Computed values

* ThPb$_{2}$O$_{4}$ (space group P4/mmm): a calculation of effective masses (r²SCAN on HSE06's structure, without spin-orbit coupling) hole effective mass in the lightest direction 0.84 mₑ, maximum eigenvalue of the hole effective-mass tensor 2.78 mₑ, energy separation between the highest and second-highest valence bands at the VBM k-point 0.77 eV, smallest splitting between the lowest and next conduction bands near the conduction band minimum 1.84 eV, smallest energy separation to the next band among states near the valence band maximum 0.62 eV
* Mo$_{2}$WTe$_{6}$ (space group R3m): a calculation of effective masses (r²SCAN on HSE06+D3's structure, without spin-orbit coupling) hole effective mass in the lightest direction 1.32 mₑ, maximum eigenvalue of the hole effective-mass tensor 27.73 mₑ, energy separation between the highest and second-highest valence bands at the VBM k-point 0.10 eV, smallest splitting between the lowest and next conduction bands near the conduction band minimum 0.34 eV, smallest energy separation to the next band among states near the valence band maximum 0.02 eV
* Zn$_{3}$SiO$_{5}$ (space group R3m): a calculation of effective masses (r²SCAN on HSE06's structure, without spin-orbit coupling) hole effective mass in the lightest direction 10.37 mₑ, maximum eigenvalue of the hole effective-mass tensor 20.1 mₑ, energy separation between the highest and second-highest valence bands at the VBM k-point 0.24 eV, smallest splitting between the lowest and next conduction bands near the conduction band minimum 4.63 eV, smallest energy separation to the next band among states near the valence band maximum 0.02 eV
* Ga$_{2}$ZnGeO$_{6}$ (space group R3): a calculation of effective masses (r²SCAN on HSE06's structure, without spin-orbit coupling) hole effective mass in the lightest direction 2.78 mₑ, maximum eigenvalue of the hole effective-mass tensor 3.72 mₑ, energy separation between the highest and second-highest valence bands at the VBM k-point 0.14 eV, smallest splitting between the lowest and next conduction bands near the conduction band minimum 3.74 eV, smallest energy separation to the next band among states near the valence band maximum 0.00 eV
* SrNaAs (space group Pnma): a calculation of effective masses (r²SCAN on HSE06+D3's structure, without spin-orbit coupling) hole effective mass in the lightest direction 0.41 mₑ, maximum eigenvalue of the hole effective-mass tensor 2.54 mₑ, energy separation between the highest and second-highest valence bands at the VBM k-point 0.03 eV, smallest splitting between the lowest and next conduction bands near the conduction band minimum 0.00 eV, smallest energy separation to the next band among states near the valence band maximum 0.00 eV, average effective mass of the heavier carrier (r2SCAN) 0.79 mₑ
* ZrCuSiAs-type ZnLaAsO: a calculation of effective masses (r²SCAN on HSE06's structure, without spin-orbit coupling) hole effective mass in the lightest direction 0.31 mₑ, maximum eigenvalue of the hole effective-mass tensor 2.23 mₑ, energy separation between the highest and second-highest valence bands at the VBM k-point 0.00 eV, smallest splitting between the lowest and next conduction bands near the conduction band minimum 0.67 eV, smallest energy separation to the next band among states near the valence band maximum 0.00 eV, energy of the lowest opposite-spin conduction state above the conduction band minimum 0.00 eV
* Na$_{2}$SiO$_{3}$ (disodium metasilicate) (space group Cmc2$_{1}$): a calculation of effective masses (r²SCAN on HSE06's structure, without spin-orbit coupling) hole effective mass in the lightest direction 3.98 mₑ, maximum eigenvalue of the hole effective-mass tensor 5.55 mₑ, energy separation between the highest and second-highest valence bands at the VBM k-point 0.00 eV, smallest splitting between the lowest and next conduction bands near the conduction band minimum 3.98 eV, smallest energy separation to the next band among states near the valence band maximum 0.00 eV
* ordered Sr$_{0.5}$Ca$_{0.5}$SnO$_{3}$ (space group Imm2): a calculation of effective masses (r²SCAN on HSE06's structure, without spin-orbit coupling) hole effective mass in the lightest direction 1.64 mₑ, maximum eigenvalue of the hole effective-mass tensor 4.70 mₑ, energy separation between the highest and second-highest valence bands at the VBM k-point 0.29 eV, smallest splitting between the lowest and next conduction bands near the conduction band minimum 3.46 eV, smallest energy separation to the next band among states near the valence band maximum 0.13 eV
* AlCuSi$_{2}$As$_{4}$ (space group I$\bar{4}$): a calculation of effective masses (r²SCAN on HSE06's structure, without spin-orbit coupling) hole effective mass in the lightest direction 0.39 mₑ, maximum eigenvalue of the hole effective-mass tensor 0.44 mₑ, energy separation between the highest and second-highest valence bands at the VBM k-point 0.07 eV, smallest splitting between the lowest and next conduction bands near the conduction band minimum 0.10 eV, smallest energy separation to the next band among states near the valence band maximum 0.02 eV, average effective mass of the heavier carrier (r2SCAN) 0.42 mₑ
* GaSeBr (space group Pnnm): a calculation of effective masses (r²SCAN on HSE06+D3's structure, without spin-orbit coupling) hole effective mass in the lightest direction 0.55 mₑ, maximum eigenvalue of the hole effective-mass tensor 38.99 mₑ, energy separation between the highest and second-highest valence bands at the VBM k-point 0.01 eV, smallest splitting between the lowest and next conduction bands near the conduction band minimum 0.44 eV, smallest energy separation to the next band among states near the valence band maximum 0.00 eV
* Hg3ZrSe2Cl6 (space group P21/c): a calculation of effective masses (r²SCAN on HSE06+D3's structure, without spin-orbit coupling) hole effective mass in the lightest direction 1.29 mₑ, maximum eigenvalue of the hole effective-mass tensor 7.83 mₑ, energy separation between the highest and second-highest valence bands at the VBM k-point 0.06 eV, smallest splitting between the lowest and next conduction bands near the conduction band minimum 0.00 eV, smallest energy separation to the next band among states near the valence band maximum 0.00 eV, energy of the lowest opposite-spin conduction state above the conduction band minimum 0.00 eV
* delafossite copper scandium oxide (space group R$\bar{3}$m): a calculation of effective masses (r²SCAN on HSE06's structure, without spin-orbit coupling) hole effective mass in the lightest direction 1.73 mₑ, maximum eigenvalue of the hole effective-mass tensor 6.03 mₑ, energy separation between the highest and second-highest valence bands at the VBM k-point 0.65 eV, smallest splitting between the lowest and next conduction bands near the conduction band minimum 1.38 eV, smallest energy separation to the next band among states near the valence band maximum 0.55 eV
* cubic antiperovskite K$_{3}$OCl: a calculation of effective masses (r²SCAN on HSE06's structure, without spin-orbit coupling) hole effective mass in the lightest direction 1.87 mₑ, maximum eigenvalue of the hole effective-mass tensor 1.87 mₑ, energy separation between the highest and second-highest valence bands at the VBM k-point 0.00 eV, smallest splitting between the lowest and next conduction bands near the conduction band minimum 1.88 eV, smallest energy separation to the next band among states near the valence band maximum 0.00 eV, average effective mass of the heavier carrier (r2SCAN) 1.87 mₑ
* LiKO (space group Cmce): a calculation of effective masses (r²SCAN on HSE06's structure, without spin-orbit coupling) hole effective mass in the lightest direction 2.45 mₑ, energy separation between the highest and second-highest valence bands at the VBM k-point 0.01 eV, smallest splitting between the lowest and next conduction bands near the conduction band minimum 1.27 eV, smallest energy separation to the next band among states near the valence band maximum 0.00 eV
* GaCd$_{2}$YS$_{4}$ (space group P$\bar{3}$m1): a calculation of effective masses (r²SCAN on HSE06's structure, without spin-orbit coupling) hole effective mass in the lightest direction 0.84 mₑ, maximum eigenvalue of the hole effective-mass tensor 1.18 mₑ, energy separation between the highest and second-highest valence bands at the VBM k-point 1.31 eV, smallest splitting between the lowest and next conduction bands near the conduction band minimum 1.38 eV, smallest r²SCAN direct gap between the top two valence bands near the band edge 0.98 eV
* HgAs$_{2}$O$_{6}$ (space group P$\bar{3}$1m): a calculation of effective masses (r²SCAN on HSE06's structure, without spin-orbit coupling) hole effective mass in the lightest direction 0.73 mₑ, maximum eigenvalue of the hole effective-mass tensor 1.34 mₑ, energy separation between the highest and second-highest valence bands at the VBM k-point 0.04 eV, smallest splitting between the lowest and next conduction bands near the conduction band minimum 4.12 eV, smallest energy separation to the next band among states near the valence band maximum 0.00 eV
* Zn$_{2}$SeBr$_{2}$ (space group I$\bar{4}$m2): a calculation of effective masses (r²SCAN on HSE06+D3's structure, without spin-orbit coupling) hole effective mass in the lightest direction 0.79 mₑ, maximum eigenvalue of the hole effective-mass tensor 2.20 mₑ, energy separation between the highest and second-highest valence bands at the VBM k-point 0.00 eV, smallest splitting between the lowest and next conduction bands near the conduction band minimum 1.62 eV, smallest energy separation to the next band among states near the valence band maximum 0.00 eV
* InRhK$_{2}$H$_{6}$ (space group R$\bar{3}$m): a calculation of effective masses (r²SCAN on HSE06's structure, without spin-orbit coupling) hole effective mass in the lightest direction 0.19 mₑ, maximum eigenvalue of the hole effective-mass tensor 0.36 mₑ, energy separation between the highest and second-highest valence bands at the VBM k-point 1.78 eV, smallest splitting between the lowest and next conduction bands near the conduction band minimum 0.21 eV, smallest energy separation to the next band among states near the valence band maximum 1.68 eV, energy of the lowest opposite-spin conduction state above the conduction band minimum 0.00 eV
* Li4MgP2 (space group Pmm2): r2SCAN meta-GGA hole effective mass in the lightest direction 0.30 mₑ, maximum eigenvalue of the hole effective-mass tensor 3.89 mₑ, hole density-of-states effective mass 1.33 mₑ, energy separation between the highest and second-highest valence bands at the VBM k-point 0.10 eV, smallest energy separation to the next band among states near the valence band maximum 0.04 eV, abs(E$_{v}$↑ − E$_{v}$↓) 0.00 eV
* α-manganese monotelluride: a calculation of effective masses (r²SCAN on HSE06's structure, without spin-orbit coupling) hole effective mass in the lightest direction 0.23 mₑ, maximum eigenvalue of the hole effective-mass tensor 0.71 mₑ, hole density-of-states effective mass 0.71 mₑ, energy separation between the highest and second-highest valence bands at the VBM k-point 0.00 eV, smallest energy separation to the next band among states near the valence band maximum 0.00 eV; vs experiment: hole mass = 0.47 m_e (hexagonal, 5e+19 carriers per cm³, 77 to 240 K, p-type, from thermopower)
* Cd$_{2}$CaAs$_{2}$ (space group P$\bar{3}$m1): a calculation of effective masses (r²SCAN on HSE06's structure, without spin-orbit coupling) hole effective mass in the lightest direction 0.37 mₑ, maximum eigenvalue of the hole effective-mass tensor 0.53 mₑ, energy separation between the highest and second-highest valence bands at the VBM k-point 0.00 eV, smallest splitting between the lowest and next conduction bands near the conduction band minimum 0.27 eV, smallest energy separation to the next band among states near the valence band maximum 0.00 eV, average effective mass of the heavier carrier (r2SCAN) 0.41 mₑ
* TiGeO$_{3}$ (space group R$\bar{3}$): r2SCAN meta-GGA hole effective mass in the lightest direction 0.54 mₑ, maximum eigenvalue of the hole effective-mass tensor 0.88 mₑ, energy separation between the highest and second-highest valence bands at the VBM k-point 2.25 eV, smallest splitting between the lowest and next conduction bands near the conduction band minimum 0.09 eV, smallest energy separation to the next band among states near the valence band maximum 1.95 eV
* CaGeSiO$_{5}$ (space group C2/c): a calculation of effective masses (r²SCAN on HSE06's structure, without spin-orbit coupling) hole effective mass in the lightest direction 1.34 mₑ, maximum eigenvalue of the hole effective-mass tensor 22.48 mₑ, energy separation between the highest and second-highest valence bands at the VBM k-point 0.47 eV, smallest splitting between the lowest and next conduction bands near the conduction band minimum 2.40 eV, smallest energy separation to the next band among states near the valence band maximum 0.16 eV
* MoZnBa$_{2}$O$_{6}$ (space group Fm$\bar{3}$m): a calculation of effective masses (r²SCAN on HSE06's structure, without spin-orbit coupling) hole effective mass in the lightest direction 1.03 mₑ, maximum eigenvalue of the hole effective-mass tensor 1.03 mₑ, energy separation between the highest and second-highest valence bands at the VBM k-point 0.36 eV, smallest splitting between the lowest and next conduction bands near the conduction band minimum 0.66 eV, smallest energy separation to the next band among states near the valence band maximum 0.00 eV, average effective mass of the heavier carrier (r2SCAN) 1.59 mₑ
* ordered Sn$_{0.5}$Ge$_{0.5}$S (space group Pmc2$_{1}$): a calculation of effective masses (r²SCAN on HSE06's structure, without spin-orbit coupling) hole effective mass in the lightest direction 0.43 mₑ, maximum eigenvalue of the hole effective-mass tensor 1.22 mₑ, energy separation between the highest and second-highest valence bands at the VBM k-point 0.34 eV, smallest splitting between the lowest and next conduction bands near the conduction band minimum 0.23 eV, smallest energy separation to the next band among states near the valence band maximum 0.19 eV, r2SCAN-calculated heaviest directional mass among electrons and holes 1.22 mₑ
* PbCsBO$_{3}$ (space group P2$_{1}$3): a calculation of effective masses (r²SCAN on HSE06's structure, without spin-orbit coupling) hole effective mass in the lightest direction 3.30 mₑ, maximum eigenvalue of the hole effective-mass tensor 3.30 mₑ, energy separation between the highest and second-highest valence bands at the VBM k-point 0.10 eV, smallest splitting between the lowest and next conduction bands near the conduction band minimum 0.00 eV, smallest energy separation to the next band among states near the valence band maximum 0.00 eV, energy of the lowest opposite-spin conduction state above the conduction band minimum 0.00 eV
* TaBa$_{2}$TlO$_{6}$ (space group Fm$\bar{3}$m): a calculation of effective masses (r²SCAN on HSE06's structure, without spin-orbit coupling) hole effective mass in the lightest direction 0.75 mₑ, maximum eigenvalue of the hole effective-mass tensor 0.75 mₑ, energy separation between the highest and second-highest valence bands at the VBM k-point 0.00 eV, smallest splitting between the lowest and next conduction bands near the conduction band minimum 1.71 eV, smallest energy separation to the next band among states near the valence band maximum 0.00 eV
* alpha-lithium aluminium oxide (space group R$\bar{3}$m): a calculation of effective masses (r²SCAN on HSE06's structure, without spin-orbit coupling) hole effective mass in the lightest direction 0.91 mₑ, maximum eigenvalue of the hole effective-mass tensor 4.09 mₑ, energy separation between the highest and second-highest valence bands at the VBM k-point 0.37 eV, smallest splitting between the lowest and next conduction bands near the conduction band minimum 1.87 eV, smallest energy separation to the next band among states near the valence band maximum 0.04 eV
* TaBiSrBaO$_{6}$ (space group P2$_{1}$): a calculation of effective masses (r²SCAN on HSE06's structure, without spin-orbit coupling) hole effective mass in the lightest direction 0.68 mₑ, maximum eigenvalue of the hole effective-mass tensor 1.40 mₑ, energy separation between the highest and second-highest valence bands at the VBM k-point 0.00 eV, smallest splitting between the lowest and next conduction bands near the conduction band minimum 0.16 eV, smallest energy separation to the next band among states near the valence band maximum 0.00 eV, energy of the lowest opposite-spin conduction state above the conduction band minimum 0.00 eV
* AlGa$_{2}$N$_{3}$ (space group Pmn2$_{1}$): a calculation of effective masses (r²SCAN on HSE06's structure, without spin-orbit coupling) hole effective mass in the lightest direction 0.32 mₑ, maximum eigenvalue of the hole effective-mass tensor 23.42 mₑ, energy separation between the highest and second-highest valence bands at the VBM k-point 0.43 eV, smallest splitting between the lowest and next conduction bands near the conduction band minimum 0.81 eV, smallest energy separation to the next band among states near the valence band maximum 0.12 eV
* InZn$_{2}$LiS$_{4}$ (space group I$\bar{4}$2m): a calculation of effective masses (r²SCAN on HSE06's structure, without spin-orbit coupling) hole effective mass in the lightest direction 0.94 mₑ, maximum eigenvalue of the hole effective-mass tensor 0.97 mₑ, energy separation between the highest and second-highest valence bands at the VBM k-point 0.00 eV, smallest splitting between the lowest and next conduction bands near the conduction band minimum 1.25 eV, smallest energy separation to the next band among states near the valence band maximum 0.00 eV, average effective mass of the heavier carrier (r2SCAN) 0.95 mₑ
* ordered Sr$_{0.5}$Ca$_{0.5}$O (space group I4$_{1}$/amd): a calculation of effective masses (r²SCAN on HSE06's structure, without spin-orbit coupling) hole effective mass in the lightest direction 1.10 mₑ, maximum eigenvalue of the hole effective-mass tensor 4.28 mₑ, energy separation between the highest and second-highest valence bands at the VBM k-point 0.00 eV, smallest splitting between the lowest and next conduction bands near the conduction band minimum 0.00 eV, smallest energy separation to the next band among states near the valence band maximum 0.00 eV, energy of the lowest opposite-spin conduction state above the conduction band minimum 0.00 eV